Simulation summary

Crystal, Symmetry, Method, Remark, Energy of mixing from MnFe4 and MnCo4 in the C2/m structure [meV/atom]
MnFe2Co2, P-1, MACE-MPA-0 (machine-learned potential), doubtful, -26.24